First-principles data

Calculations on FeCoF6 in R-3 with CHGNet 0.3.0 (machine-learned potential) yield a bulk modulus of 30 GPa.

With DFT (PBEsol), we obtain for Cu2HgSiSeS2Te in Cm (+2% uniaxial strain along [001]) (remark: doubtful: the gap is so narrow that the bands may be inverted) an electron band mass of 0.11 m0.

With MACE-MPA-0 (machine-learned potential), we obtain for BaBi2 in C2/m, #12 an E_form of -0.6 eV/atom.

Calculations on Ca2TaO4 in I4/mmm, #139 with r2SCAN meta-GGA yield a mean density of states in a window of roughly ±0.2 eV centred on E_F of 0.340 states/eV per atom.

Calculations on HfMnCoPt in Pmmm, #47 with r2SCAN meta-GGA (remark: doubtful: it relaxed to a cell whose proportions differ from the given one's by over 8%) yield a frequency of the lowest Γ-point optical mode (negative values denote imaginary frequencies) of 96.05 cm-1.

Calculations on Fe7Mn3 in P3m1, #156 ([0001]–[11-20] shear strain: +4.5%) with r2SCAN meta-GGA yield a mean NN distance of 2.349 Å, a distance from manganese to the closest atom in its first coordination shell of 2.356 Å and a maximum distance from Mn to its first-shell neighbors of 2.553 Å.

Calculations on VNi3 in P63/mmc with PET-OMat-S (machine-learned potential) yield an elastic stiffness constant C44 of 77.34 GPa, a Poisson's ratio ν_H in the Hill approximation of 0.303, a polycrystalline longitudinal sound velocity of 6.291 km/s, a polycrystalline transverse sound velocity of 3.344 km/s and a Debye temperature from elastic wave velocities of 498.1 K.

Calculations on W5Mn3 in I4/mmm, #139 with MACE-MPA-0 (machine-learned potential) yield an E_form of 0.1 eV/atom.